Calculated properties

[RPA@PBEsol on r²SCAN+rVV10 geometries] AbA CaC configuration of single-layer WSSe atop single-layer WSe2 with the Se face of the Se-W-S sandwich in contact, bottom-up stacking notation, uppercase anions, strained into a commensurate 1×1 cell (remark: not checked against measurements; sensitive to the layer spacing, which this method didn't relax): energy relative to AbA BcB stacking = 0.20 meV per unit cell
[r²SCAN-D4/SMD//B3LYP-D4] aqueous Si-Ge scission with OH⁻ as the etching species (SiH(SiH3)2-GeH3 cluster for SiGe), 3 additional explicit water molecules, 1 M etchant, associative mechanism (remark: this method missed its lab check): Gibbs energy of the product complex relative to the separated reactants (25 °C) = -43.9 kJ/mol
[PBEsol] Mg1 O1, Au substitutional on Mg (Au_Mg), +1 charge state with 2 unpaired e⁻: distance from Au to O (the 6 nearest O) = 2.17 Å, stretching force constant between Au and O (the 6 nearest O) = 7.1 eV/Å²
[B2GP-PLYP-D3(BJ)//ωB97X-D3(BJ)] appearance of O⁺ from gaseous HO2 under electron impact (co-products: OH + 2 e⁻), parent molecule: hydroperoxyl radical (remark: not checked against measurements): thermochemical threshold energy at 0 K = 16.28 eV
[ωB97X-D3(BJ)] gaseous LuCl2⁺, singlet, cation of: lutetium dichloride: zero-point energy = 0.057 eV
[transition-state theory with Eckart tunneling on r²SCAN-D4//ωB97X-D3(BJ)] gas-phase ligand exchange between Pt(CH2CHCH2)2 and AlCl3 to form Pt(CH2CHCH2)Cl and Al(CH2CHCH2)Cl2 (remark: not checked against measurements; in ωB97M-V at 300 °C it's limited by the products' separation, so only an upper bound; overstated, as the saddle lies below the reactants): log10 of the rate constant in cm³ molecule⁻¹ s⁻¹ (100 °C, high-pressure limit) = -23.0, log10 of the rate constant in cm³ molecule⁻¹ s⁻¹ (200 °C, high-pressure limit) = -19.7, log10 of the rate constant in cm³ molecule⁻¹ s⁻¹ (300 °C, high-pressure limit) = -17.6, log10 of the rate constant in cm³ molecule⁻¹ s⁻¹ (400 °C, high-pressure limit) = -16.1
[r²SCAN molecular dynamics] Si (Fd-3m, #227), PKA on the Si sublattice, struck atom bonded to 4 Si, 144 atoms per cell, 0 K, momentum transfer along [-0.17 -0.23 1], 39° off the direction to a bonded atom, Si lying 1.8 Å downrange at a lateral offset of 1.5 Å: farthest excursion of the struck atom (after a recoil of 20.6 eV) = 5.57 Å
[rev-vdW-DF2//r²SCAN+rVV10] MeSH adsorbed on fluorinated monoclinic HfO2(-111), with 18.3 F per nm², molecular adsorbate, areal density 0.76 nm⁻² (remark: not checked against measurements; the surface is metastable, as it has a lower form; a bond of the surface opens): adsorption energy (negative if bound) = -0.74 eV
[r²SCAN-D4//ωB97X-D3(BJ)] gas-phase reaction of CuCl with CH4 giving the oxidative-addition product CuH(CH3)Cl (remark: the same calculation in ωB97M-V missed its lab check on transition metals' reaction enthalpies; a species has a lower, rearranged form): reaction enthalpy at 298 K = 183.0 kJ/mol
[RPBE] Te diffusion along the Σ5 (310)[001] symmetric tilt grain boundary in fcc Ag (remark: the same calculation in r2SCAN missed its lab check): segregation energy from its most stable site in bulk Ag (negative if bound) = -0.47 eV
[rev-vdW-DF2] Ni(acac) adsorbed on Al/Ni-terminated NiAl(110), acac: acetylacetonate (remark: this method missed its lab check): formation energy (against Ni(s), CH4(g), H2O(g) and H2(g)) = 4.71 eV
[binary-encounter-Bethe (BEB) theory on Hartree-Fock orbitals with an ωB97M-V threshold] gaseous Cu(acac), name: (acetylacetonato)copper (remark: not checked against measurements; its ionization threshold is unsure; Hartree-Fock's electronic state may differ from DFT's): total electron-impact ionization cross section at 70 eV = 15.8 Å², total electron-impact ionization cross section at 100 eV = 16.2 Å², total electron-impact ionization cross section at 200 eV = 14.2 Å², total electron-impact ionization cross section at 500 eV = 9.14 Å², total electron-impact ionization cross section at 1000 eV = 5.79 Å²
[r²SCAN+rVV10] bare ruthenium(0001), reaction Hf(NMe2)4 → C8H23HfN4* + H* (by C-H scission; Hf(NMe2)4 = tetrakis(dimethylamido)hafnium) at a full inhibitor layer of (dimethylamino)trimethylsilane (bound by SiMe3(NMe2) → SiC5H14N* + ½ H2; 1.9 per nm²), less one molecule per cell,, cell footprint 1.57 nm² (remark: not checked against measurements; an unconfirmed saddle; the inhibitors move aside, over an unknown barrier): transition-state energy (relative to the separated reactants) = -2.44 eV, shift of the transition-state energy by the inhibitor (inhibited less uninhibited surface, each at its best site) = 1.13 eV
[transition-state theory on optB88-vdW//r²SCAN+rVV10] bare copper(111), reaction hexyne → C6H9* + H* (by C-H scission; hexyne = 3-hexyne), 0.88 nm² slab cell, gas phase at 10 Pa (remark: r2SCAN+rVV10 missed its lab check on sticking probabilities): Arrhenius activation energy of the reaction from the adsorbed state (250 °C) = 1.15 eV, log10 of the rate constant of the reaction from the adsorbed state in s⁻¹ (250 °C) = 2.6, log10 of the reverse rate constant in s⁻¹ (250 °C) = 7.4, log10 of the reaction probability per collision (250 °C) = -3.4
[r²SCAN with semicore states] a-InGaZnO4 (low density, 4.75 g/cc), O atom (bonded to 2 Ga and 1 Zn at 1.83 to 2.00 Å), quenched structure 3, no defects (remark: such values missed their lab check; a learned potential made the glass): quadrupole coupling C_Q of ¹⁷O = 5.81 MHz
[LC-ωPBE-D3(BJ)/SMD//B3LYP-D4] the aqueous cleavage of the Si-O bond of Si(OH)3-OGe(OH)3 (a cluster model of SiGe's oxide) by acid hydrolysis with H3O⁺, 3 further explicit waters, etchant at 1 mol/L, associative path (remark: this method missed its lab check; in ωB97M-V/SMD it lies below a neighboring minimum, so is no barrier from that side; probably too high, as the hydronium must stay beside the bond): Gibbs energy of the second transition state relative to the separated reactants (H transfer, 25 °C) = 72.5 kJ/mol, Gibbs energy of the third transition state relative to the separated reactants (Si-O breaks, 25 °C) = 86.2 kJ/mol
[r²SCAN+rVV10] isolated slab with 8 metal-atom layers built from bulk ferroelectric Pca21 ZrO2 in the (101) orientation, polar axis [001], O → N on the + face and O → F on the − face, 1 each per 37 Å² (remark: not checked against measurements): surface energy (mean of both faces, relative to the crystal and free HF and NH3 and H2O at 0 K) = 2.07 J/m2, energy relative to the bulk monoclinic (P21/c) phase and free HF and NH3 and H2O at 0 K = 633.6 meV per cation, energy of the crystal that it was cut from relative to the bulk monoclinic (P21/c) phase = 34.8 meV per cation, energy change from the bare film (per pair of charges put on the faces, taking up HF and NH3 and giving off H2O, negative if favorable) = -0.338 eV, vacuum level at the polarization's positive face minus that at its negative face = -0.92 eV, change in ionisation energy from the bare film (from the bulk band edge, mean of both faces) = 0.16 eV
[r²SCAN] amorphous InGaZnO_x (In/Ga/Zn molar ratio 2/1/1), Zn atom (bonded to 4 O; 3.78 Å from the defect) at an O vacancy holding one H (charge -1; as H on metal; the missing O was bonded to 2 In and 2 Zn; nearest metals Zn at 1.5 Å, In at 2.1 Å, In at 2.2 Å, Zn at 2.4 Å and In at 3.4 Å) (remark: such values missed their lab check; a learned potential made the glass; it may ionize in a larger cell; metals trap two of the electrons, and in HSE06 such forms are almost never as stable as charge +1): quadrupole coupling C_Q of ⁶⁷Zn = -13.5 MHz, field-gradient asymmetry η = 0.63
[ωB97M-V/SMD//B3LYP-D4] first transition state in the aqueous cleavage of the Ti-N bond of Ti(OOH)(OH)2-NHTi(OH)3 (a cluster model of titanium nitride in peroxide) by HCl, 3 further explicit waters, etchant at 1 mol/L, its parts already together, a path on which the metal first binds the new group; at this point: Ti-Cl forms: Ti-N Wiberg bond order (bond to the leaving group) = 0.51, intrinsic atomic orbital charge on the central Ti = 1.38 e, intrinsic atomic orbital charge on the leaving N = -0.95 e, Ti-Cl Wiberg bond order (forming bond) = 0.12
[rev-vdW-DF2] MoBr4 adsorbate on a Mo/Si-terminated (110) slab of tetragonal MoSi2 (remark: this method missed its lab check): adsorption energy (negative if bound) = -5.46 eV, formation energy (against Mo(s), HBr(g) and H2(g)) = -6.28 eV
[r²SCAN with HSE06 band edges] zinc blende GeSi (F-43m, #216), Sn substitutional on Ge (Sn_Ge), growth conditions chosen to minimise the dopant's formation energy, chemical potentials of 0 eV (Sn) and 0 eV (Ge) referenced to the elements (remark: not checked against measurements): formation energy with Fermi level at valence band top (charge 0) = 0.56 eV, formation energy with Fermi level in mid gap = 0.56 eV
[B3LYP-D4/C-PCM] first transition state in the aqueous oxidation of the Ga-As bond of GaCl2(H2O)-AsH2 (a cluster model of GaAs) by Br2, 3 further explicit waters, etchant at 1 mol/L, multistep oxidation; at this point: As-Br forms and Br-Br breaks: Ga-As distance (bond to the leaving group) = 2.427 Å, magnitude of the imaginary frequency = 51 cm-1
[rev-vdW-DF2 with spin-orbit coupling] 2L InSe in the parallel AbbA BccB structure, stacking read from the bottom up, capitals denote anions, electrostatically doped in a symmetric double-gate geometry, carrier temperature 300 K, ions clamped (remark: not checked against measurements; rough if the carriers fill a light pocket): Fermi level minus the valence band maximum with 3×10¹³ holes per cm² = 20 meV, Fermi level minus the valence band maximum with 1×10¹³ holes per cm² = 53 meV, Fermi level minus the valence band maximum with 0.3×10¹³ holes per cm² = 86 meV, Fermi level minus the conduction band minimum with 0.3×10¹³ electrons per cm² = 59 meV, Fermi level minus the conduction band minimum with 1×10¹³ electrons per cm² = 136 meV, Fermi level minus the conduction band minimum with 3×10¹³ electrons per cm² = 382 meV
[ωB97M-V//ωB97X-D3(BJ)] gaseous AsCl, name: arsenic monochloride: As 4p share of the orbital emptied by vertical ionization = 83 %, Cl 3p share of the orbital emptied by vertical ionization = 16 %, root-mean-square radius of the orbital emptied by vertical ionization = 1.6 Å
[harmonic transition-state theory on rev-vdW-DF2] reaction Zn(C2H5)(acac)* → Zn(acac)* + C2H5* on Rh(111), acac: acetylacetonate (remark: this method missed its lab check on barriers): log10 of the forward rate constant in s⁻¹ (200 °C) = 12.6, log10 of the forward rate constant in s⁻¹ (300 °C) = 12.6, log10 of the forward rate constant in s⁻¹ (400 °C) = 12.6, log10 of the backward rate constant in s⁻¹ (300 °C, per site at unit coverages) = 10.7, log10 of the reaction probability per collision from the gas (300 °C) = 0.0
[HSE06 (relaxed in HSE06)] N on O's site in amorphous In-Ga oxide (In:Ga = 1:5), at an O site originally bonded to Ga at 1.84 Å, Ga at 1.84 Å, Ga at 1.92 Å (remark: a learned potential made the glass; not checked against measurements, and a related check on crystals missed; one site in one model): transition level below conduction band (0/-1) = 1.22 eV, transition level above valence band (0/-1) = 2.04 eV
[r²SCAN+rVV10//rev-vdW-DF2] atomic H adsorbed on Ir(111) precovered with 23.3 B per nm², 1.03 nm² cell (remark: the same calculation in rev-vdW-DF2 missed its lab check on clean surfaces; the search may have missed a lower arrangement of the layer): formation energy (against H2(g)) = -0.72 eV, change in adsorption energy from the clean surface (positive if weaker) = -0.10 eV
[DD-r²SCAN] alpha-Al2O3, Ir interstitial defect (Ir_i), overall spin moment 0 μB when the defect charge is +3, 1 μB when it is +2, metastable arrangement when it is +2 (remark: the same atoms are lower as another defect; such values missed their lab check): emission width at 0 K (electron capture at charge +3) = 0.85 eV, emission width at 0 K (hole capture at charge +2) = 0.83 eV
[scalar-relativistic PBE0] pair of neutral S and Os atoms in vacuum, lowest state found, referenced to the free atoms (remark: not checked against measurements): interaction energy (0.3 Å apart) = 7127.4 eV, interaction energy (0.35 Å apart) = 4773.7 eV, interaction energy (0.4 Å apart) = 3307.1 eV, interaction energy (0.45 Å apart) = 2334.9 eV, interaction energy (0.5 Å apart) = 1678.7 eV, interaction energy (0.6 Å apart) = 925.0 eV
[ωB97M-V//ωB97X-D3(BJ)] gas-phase dissociation TeHPh → TeH + Ph (remark: not checked against measurements): bond dissociation energy at 0 K = 2.65 eV
[r²SCAN ΔSCF] Hf1 O4 Zr1 (Pc, #7), O vacancy (V_O), polar orthorhombic phase, Hf and Zr in alternate (001) planes, charge 0, on the O site with 2 Hf at 2.12 to 2.24 Å and 2 Zr at 2.15 to 2.26 Å, atom: Zr with 6 O at 2.05 to 2.24 Å, 2.1 Å from the defect (remark: such values missed their lab check, which had only other elements): core-level Zr 3d binding-energy shift (relative to the perfect crystal) = -1.12 eV, initial-state part of the Zr 3d shift (relative to the perfect crystal) = -0.52 eV, final-state (screening) part of the Zr 3d shift (relative to the perfect crystal) = -0.60 eV
[PBE0-D3(BJ)] gas-phase reaction GaH2(SH) → GaH + H2S (remark: not checked against measurements): reaction enthalpy at 298 K = 163.0 kJ/mol, reaction entropy at 298 K and 1 bar = 128 J/(mol K)